First-principles data

| Formula | Symmetry | Case | Theory | Remark | Result |
|---|---|---|---|---|---|
| wurtzite zinc monoxide | - | C on the O site, net spin 0 μB at charge +4 and 1 μB at charge +3 | r2SCAN meta-GGA | the same atoms are lower as another defect; one charge is never the lowest (negative U); an unsure charge correction | offset ΔQ of the potential energy curve minima for charge states +4 and +3 6.69 amu^½ Å; largest single-atom relaxation between charge states +4 and +3 0.44 Å |
| tetragonal strontium titanium trioxide | I4/mcm | Au on the Ti site, net spin 1 μB at charge 0 and 0 μB at charge -1 | HSE06 hybrid DFT | one charge is never the lowest (negative U); depends on the cell's size; may include a distortion of the host itself | offset ΔQ of the potential energy curve minima for charge states 0 and -1 3.81 amu^½ Å; largest single-atom relaxation between charge states 0 and -1 0.36 Å |
| bixbyite diindium trioxide | Ia3̄ | As on the O site, net spin 1 μB at charge +2 and 0 μB at charge +1 | DD-r2SCAN | it has rearranged away from the named sites; one charge is never the lowest (negative U) | offset ΔQ of the potential energy curve minima for charge states +2 and +1 2.69 amu^½ Å; largest single-atom relaxation between charge states +2 and +1 0.12 Å |
| hafnium zirconate (HfZrO₄) | Pc | O self-interstitial, net spin 1 μB at charge -1 and 0 μB at charge -2 | r2SCAN meta-GGA | one charge is never the lowest (negative U) | offset ΔQ of the potential energy curve minima for charge states -1 and -2 3.31 amu^½ Å; largest single-atom relaxation between charge states -1 and -2 0.30 Å |
| zinc-blende GaAs | F-43m | interstitial Ru, net spin 1 μB at charge +1 and 2 μB at charge 0 | HSE06 hybrid DFT | - | offset ΔQ of the potential energy curve minima for charge states +1 and 0 2.98 amu^½ Å; largest single-atom relaxation between charge states +1 and 0 0.09 Å |
| rutile titanium(IV) oxide | - | Ir on the Ti site, net spin 2 μB at charge +1 and 1 μB at charge 0 | HSE06 hybrid DFT | depends on the cell's size | offset ΔQ of the potential energy curve minima for charge states +1 and 0 2.68 amu^½ Å; largest single-atom relaxation between charge states +1 and 0 0.09 Å |
| cuprite (red copper oxide) | - | vacant Cu site, net spin 1 μB at charge 0 and 0 μB at charge -1, in a metastable form at charge 0 | HSE06 hybrid DFT | - | offset ΔQ of the potential energy curve minima for charge states 0 and -1 1.66 amu^½ Å; largest single-atom relaxation between charge states 0 and -1 0.11 Å |
| rhombohedral LaAlO3 | R-3c | vanadium (V, which isn't a vacancy) on Al's site, net spin 1 μB at charge +1 and 2 μB at charge 0 | r2SCAN meta-GGA | - | offset ΔQ of the potential energy curve minima for charge states +1 and 0 2.68 amu^½ Å; largest single-atom relaxation between charge states +1 and 0 0.15 Å |